Calculated properties

formula; space group; case; theory; remark; formation energy [eV]
tetragonal Cu2AgI4; P-42m, #111; point defect Va_Cu^0, 28-atom supercell, referenced to the pure elements; MACE-MPA-0 (machine-learned potential); -; 0.8
tetragonal CuIr4La2Si3; P-4m2, #115; point defect Va_Si^0 (5-fold site), 30-atom supercell, referenced to the pure elements; DFT (PBEsol); -; 4.0
rhombohedral RuBi2CaO6; R3, #146; point defect Ca_Bi^0 (site 2 of 2), 30-atom supercell, referenced to the pure elements; DFT (PBEsol); -; -4.1
trigonal WTiP2; P-3m1, #164; point defect Ti_W^0, 36-atom supercell, referenced to the pure elements; DFT (r2SCAN); -; -1.6
hexagonal Fr3TeSe; P-6, #174; point defect Te_Se^0, 30-atom supercell, referenced to the pure elements; MS-PBEl; doubtful: it includes the strain energy of another functional's geometry; 0.3
hexagonal ordered Ta0.5Nb0.5C; P-6m2, #187; point defect N_i^0, 32-atom supercell, referenced to the pure elements; DFT (r2SCAN); doubtful; 1.7
rhombohedral AgPdPt2Sc4; R-3m, #166; point defect Pt_Pd^0, 32-atom supercell, referenced to the pure elements; DFT (PBEsol); -; -0.6
LiSrCrF6; P312; neutral Sr interstitial, 27-atom cell, from the pure elements; MS-B86bl; doubtful: it includes the strain energy of another functional's geometry; 0.6
orthorhombic GaIn2BSb4; Pmm2, #25; point defect Va_Ga^0, 32-atom supercell, referenced to the pure elements; PET-OMat-S (machine-learned potential); -; 1.3
Ta5GaSi2; I4/mcm; neutral Ta vacancy (4-fold site), 32-atom cell, from the pure elements; DFT (PBEsol); -; 3.6
tetragonal AlNb14Ti; P4/mmm, #123; point defect Va_Nb^0 (site 3 of 5), 32-atom supercell, referenced to the pure elements; PET-OMAD-S (machine-learned potential); -; 2.6
hexagonal MnB2; P6/mmm, #191; point defect Va_B^0, Mn-rich limit, 24-atom supercell; DFT (r2SCAN); doubtful: it includes the strain energy of another functional's geometry; 0.3